compound & case & functional & remark & spin moment change Δm$_s$ of the FM slab on coating [μB per molecule] \\
\hline
pristine (0001) facet of Co & ordered monolayer of the phosphonic acid C10H6F17O3P (R-PO(OH)2 → RPO3H* + ½ H2, R = 1H,1H,2H,2H-perfluorodecyl), 3.81 molecules per nm², 2 per cell & r2SCAN+rVV10 on rev-vdW-DF2 geometries & not checked against measurements; uncertain by about 0.2 μB & 0.4 \\
pristine (111) facet of Ni & ordered monolayer of the phosphonic acid C6H7O3P (R-PO(OH)2 → RPO3* + H2, R = phenyl), 3.21 molecules per nm², 1 per cell & rev-vdW-DF2 & not checked against measurements; uncertain by about 0.2 μB & 0.5 \\